Simulation summary

Crystal  Space group  Functional  AFQMC cohesive energy [eV/atom]  Correlation fraction of the cohesive energy (E_coh^corr/E_coh) [%]
cesium aluminum sulfide CsAlS2  #15  AFQMC on cohesion (with the RPA's size correction)  4.177  31